r2SCAN+rVV10 run on GaSn2Bi [I-42d] finished: mass density = 6.44 g/cm^3, energy above the convex hull of competing phases = 52 meV per atom, cohesive energy = 3.08 eV/atom, DOS at the Fermi level = 0.09 per eV per atom
r2SCAN run on Ni2GaAl2 [P-3m1] finished: calculated band gap Eg = 0.00 eV
r2SCAN run on Zr2ZnC [Cmcm] finished: formation energy from the elements = -0.69 eV/atom
r2SCAN's bands fitted to HSE06's (with spin-orbit coupling) run on Ba3ZnO4 [R-3c], temperature: 900, bands: hse06, carriers: holes, doping: 19 finished: HSE06+SOC band gap of the bands used = 3.45 eV
a calculation of effective masses (r2SCAN on HSE06's structure, without spin-orbit coupling) run on barium triselenide [P-421m] finished: conduction-band density of states effective mass = 0.85 m_e, density of states effective mass of holes mdh = 3.36 m_e, direction-averaged hole mass = 2.09 m_e, smallest splitting between the lowest and next conduction bands near the conduction band minimum = 0.04 eV, electron effective mass in the lightest direction = 0.49 m_e, largest principal value of the conduction-band effective mass tensor = 0.85 m_e
r2SCAN+rVV10 run on RbSnH [P21/m] finished: average volume per atom = 29.7 Å³ per atom
r2SCAN run on MgTi4N5 [C2/m] finished: formation energy from the elements = -1.80 eV/atom
r2SCAN run on FeCoSi [Pnma], (001)-oriented surface finished: work function = 4.82 eV
r2SCAN run on Ag2CuCoO4 [P2/m] finished: average volume per atom = 11.3 Å³ per atom
phonons at Γ and the response to a field (r2SCAN+rVV10) run on ScIn3S6 [I41/amd], temperature: 900, bands: hse06, carriers: holes, doping: 19 finished: static dielectric constant used in AMSET = 13.0, effective energy of the polar optical phonons = 38 meV
r2SCAN run on KNbO2(SeO4)·H2O [P21/c] finished: r2SCAN Boltzmann-transport lattice thermal conductivity κl along the best-conducting direction at 300 K = 1.31 W/mK
r2SCAN run on Na3HgF7 [Cm], (10-1)-oriented surface (remark: may be polar) finished: surface energy = 0.31 J/m²
the bands' velocities (r2SCAN, with PBEsol's spin-orbit correction) run on VIr5 [Cmmm] finished: plasma energy ħω_p calculated with r2SCAN, including any SOC shift = 5.11 eV
r2SCAN+rVV10 run on DyAsTe [Pnma], (210)-oriented surface finished: surface energy = 0.96 J/m²
Boltzmann equation in r2SCAN+rVV10, with Mg's mass set to 40.1 run on MgZn2P2 [P-3m1], temperature: 300, mass of: Mg, mass: 40.1 finished: average lattice thermal conductivity at 300 K (BTE, r2SCAN) with the atomic mass of one element changed = 3.79 W/mK, r2SCAN Boltzmann-transport lattice thermal conductivity κl along the best-conducting direction at 300 K after mass substitution on one element = 4.20 W/mK, lattice thermal conductivity along the least conductive direction at 300 K (BTE, r2SCAN, one element's atomic mass modified) = 2.97 W/mK, r2SCAN-BTE phonon thermal conductivity anisotropy factor (highest/lowest direction) at 300 K after changing the atomic mass of one element = 1.41, r2SCAN BTE isotope-pure κph at T = 300 K, averaged over directions, with one element assigned a different mass = 3.87 W/mK, r²SCAN BTE mode-averaged phonon linewidth normalized by frequency at 300 K with mass substitution on one element = 3.80 %
r2SCAN run on Y3RuO6 [R-3], (21-31)-oriented surface finished: surface energy = 1.24 J/m²
a photodiode's simulation (drift-diffusion, with HSE06's gap and AMSET on r2SCAN's bands) run on SrGa4O7 [C2/c] finished: bandwidth-efficiency product = 0.00 GHz, quantum efficiency at a wavelength of 355 nm = 0.00 %
r2SCAN+rVV10 run on NaCd2InTe4 [I-42m] finished: mass density = 5.03 g/cm^3, energy above the convex hull of competing phases = 25 meV per atom, cohesive energy = 2.64 eV/atom
r2SCAN run on Cd5OS4 [Cmc21] finished: r2SCAN high-frequency relative permittivity = 5.60
r2SCAN+rVV10 run on ordered Hg0.5Cd0.5Te0.5Se0.5 [I212121] finished: mass density = 6.84 g/cm^3, energy above the convex hull of competing phases = 46 meV per atom, cohesive energy = 2.22 eV/atom
PBEsol run on CaMn2Ge2 [I4/mmm] finished: bulk modulus K = 93 GPa
HSE06 run on BaY2MgO5 [Pnma], carriers: electrons finished: me* (HSE06, lightest direction) = 0.77 m_e, largest principal electron effective mass (HSE06) = 4.84 m_e, assured conduction-band density of states effective mass at the HSE06 level = 1.96 m_e, electron Fermi-surface complexity factor calculated with the HSE06 hybrid functional = 2.1, assured electron complexity factor (HSE06) = 2.1, minimum same-k energy spacing from the lowest conduction band to the next near the conduction band minimum in HSE06 = 0.00 eV
r2SCAN run on wurtzite cadmium selenide finished: r2SCAN Boltzmann-transport lattice thermal conductivity κl along the best-conducting direction at 300 K = 7.44 W/mK
MPB, on r2SCAN with the gap of HSE06 run on powellite (calcium molybdate) finished: shortest wavelength with anomalous dispersion in a waveguide = 633 nm
r2SCAN+U run on α-magnesium pyrovanadate [P21/c] finished: mass density = 3.39 g/cm^3, energy above the convex hull of competing phases = -10 meV per atom; vs measured: Mg2V2O7 (triclinic, P-1): density 3.26 g/cm³ (calculated from X-ray cell)
r2SCAN+rVV10 run on Na3Cd2In9 [Immm] finished: bulk modulus K = 38 GPa
isotropic Eliashberg theory in r2SCAN run on LiNi4Si [Cmmm] finished: superconducting Tc within the isotropic approximation to Eliashberg theory = 0.0 K
r2SCAN+DMFT at 600 K with a fixed double counting run on Re3Fe13 [Amm2] finished: resistivity change with the assumed scattering rate scaled by 0.1 = 11 %, thermoelectric power factor S²σ of the paramagnetic phase at 600 K from DMFT = 0.1 μW/(cm K²), paramagnetic DMFT electronic thermal conductivity at 600 K = 20.6 W/mK
AMSET without the carriers' screening of phonons (r2SCAN's bands fitted to HSE06's, with spin-orbit coupling) run on ordered Ga0.2Al0.8Sb [Imm2] finished: μp at 900 K from AMSET = 119 cm²/(V s), AMSET-calculated p-type power factor maximized over carrier concentration at 900 K = 41.5 μW/(cm K²), Seebeck coefficient calculated with AMSET at 900 K and a hole concentration of 10¹⁹ cm⁻³ = 386 μV K⁻¹, maximum p-type thermoelectric figure of merit at 900 K (assumed κL) = 1.77, AMSET-calculated p-type mobility at 900 K along the axis with the second-highest mobility = 118 cm²/(V s), polar optical phonon scattering rate of holes in the pure crystal at 900 K = 28.6 per ps
r2SCAN run on Sc6Ni2Cd [Immm], wavelength: 267, thickness: 10 finished: CIELAB b* = 2, CIELAB chroma = 3, solar absorptivity of a planar surface = 43 %, visible light transmission (VLT) at 10 nm film thickness = 31 %, width of the spectral range with hyperbolic behavior = 0.00 eV, polarised reflectance contrast ΔR at 267 nm = 3 points
HSE06 run on SrS3 [Aea2] finished: calculated band gap Eg = 1.96 eV
r2SCANh run on CdZn2S3 [Fdd2] finished: formation energy from the elements = -0.95 eV/atom